{"compound": "ordered W0.5Mo0.5N", "space_group": "P-3m1", "system": "+1.5% strain applied along the [1-100] axis", "method": "DFT (PBEsol)", "lattice constant a [Å]": 2.862, "lattice constant c [Å]": 5.673, "density [g/cm³]": 12.83, "mean distance to the nearest neighbour [Å]": 2.168, "shortest distance from N to its first shell of neighbours [Å]": 2.166, "longest distance from N to its first shell of neighbours [Å]": 2.179}
{"compound": "ordered PdGe0.5Si0.5", "space_group": "P2_1/m", "method": "DFT (r2SCAN)", "density of states within about 0.2 eV of the Fermi level [states/eV per atom]": 0.240}
{"compound": "Cl1 Cs1 H1 K1", "space_group": "P4mm", "method": "DFT (PBEsol)", "elastic constant C13 [GPa]": 6.82, "elastic constant C33 [GPa]": 20.32, "elastic constant C44 [GPa]": 3.30, "Poisson's ratio (Hill average)": 0.297, "longitudinal speed of sound in a polycrystal [km/s]": 2.844, "transverse speed of sound in a polycrystal [km/s]": 1.529}
{"compound": "ordered Ge0.2Si0.8C", "space_group": "R3m", "method": "PET-OMat-S (machine-learned potential)", "formation energy [eV per atom]": -0.13}
{"compound": "MgCdZnO3", "space_group": "Imm2", "system": "-1.5% uniaxial strain along [100]", "method": "DFT (PBE)", "lowest optical phonon at the zone centre (negative if imaginary) [cm⁻¹]": 80.90}
{"compound": "Cd1 Mn1 O2", "space_group": "Pmmm", "method": "MACE-MPA-0 (machine-learned potential)", "volume [Å³ per atom]": 12.7}
{"compound": "Pt3 Re1 S1 Se7", "space_group": "P3m1", "method": "DFT-LDA", "density of states within about 0.4 eV of the Fermi level [states/eV per atom]": 0.394}
{"compound": "zirconium(IV) selenide", "space_group": "P-3m1", "method": "r2SCAN+rVV10", "remark": "without LO-TO splitting", "highest zone-center phonon [cm⁻¹]": 252}
{"compound": "Heusler Co2MnGa", "space_group": "Fm-3m", "method": "DFT (PBEsol)", "density of states within about 0.2 eV of the Fermi level [states/eV per atom]": 0.555, "mean Fermi velocity [10⁵ m/s]": 1.888, "spin polarisation near the Fermi level [%]": 75.31, "shear modulus (Hill average) [GPa]": 96.00, "Young's modulus (Hill average) [GPa]": 251.3, "elastic constant C11 [GPa]": 278.1}
{"compound": "ordered AlAs0.25P0.25Sb0.5", "space_group": "Pm", "method": "PET-MAD-S 1.6 (machine-learned potential)", "remark": "without LO-TO splitting", "highest zone-center phonon [cm⁻¹]": 398}
{"compound": "ordered HfSeTe0.25S0.75", "system": "ultrathin sheet", "method": "hybrid DFT (HSE06)", "theoretical band gap [eV]": 1.06}
{"compound": "Ta2WCN2", "space_group": "Amm2", "system": "-3% uniaxial strain along [010]", "method": "DFT (PBE)", "lattice constant a [Å]": 2.914, "lattice constant b [Å]": 8.911, "lattice constant c [Å]": 5.254, "density [g/cm³]": 14.26, "mean distance to the nearest neighbour [Å]": 2.057, "shortest distance from Ta to its first shell of neighbours [Å]": 2.168}